First-principles data

Calculations on CrCo$_{2}$PtN [No. 123] with DFT-PBEsol yield a density ρ of 11.78 g/cc, an average nearest-neighbour interatomic distance of 2.038 Å, a lattice parameter a of 3.760 Å, a lattice constant c of 3.781 Å and an average Pt-site bond length (12 nearest neighbors) of 2.663 Å.
Calculations on HfSn$_{2}$S$_{6}$ [No. 12] with rev-vdW-DF2 yield an E$_{f}$ of -0.9 eV/atom.
With DFT-r2SCAN, we obtain for PbHg$_{2}$SSe$_{2}$ [No. 156] a density ρ of 9.010 g/cc, an average nearest-neighbour interatomic distance of 2.875 Å, a lattice parameter a of 4.129 Å, a lattice constant c of 9.968 Å and an average Pb-site bond length (6 nearest neighbors) of 2.980 Å.
Calculations on strontium trisulfide [No. 41] (under biaxial strain of -1.2% in the (001) plane) with SevenNet-l3i5 (machine-learned potential) (remark: doubtful: it relaxed to a cell whose proportions differ from the given one's by over 8%) yield a total energy per atom referenced to zero strain of 0.938 meV/atom and an average in-plane stress (tensile positive) of -0.469 GPa.